{"compound": "AlPd2Sr", "space_group": "#166", "system": "(11-20) surface plane, 8.7 Å thick film", "method": "PBEsol", "density of states within about 0.2 eV of the Fermi energy [states/eV per atom]": 0.518}
{"compound": "Ga3InAs2Sb2", "space_group": "#35", "system": "Ge dopant on an As site, with 25% germanium", "method": "r2SCAN+SOC", "computed energy separation between the highest filled and lowest empty states [eV]": 0.000}
{"compound": "RuIr2Co2", "system": "(0001) film, about 10 Å thick (on the ordered crystal's own axes), with Cu for the outermost Ir", "method": "BEEF-vdW", "magnetization M [μB per atom]": 0.54}
{"compound": "BiY6Se5", "space_group": "#12", "method": "PET-OMat-S (machine-learned potential)", "GH [GPa]": 27.82, "VRH-averaged elastic modulus E [GPa]": 73.62, "Poisson's ratio (Voigt–Reuss–Hill average)": 0.323, "longitudinal wave velocity of the polycrystalline aggregate [km s⁻¹]": 4.139, "polycrystalline transverse sound velocity [km s⁻¹]": 2.116, "Debye temperature ΘD from the average sound velocity [K]": 240.3}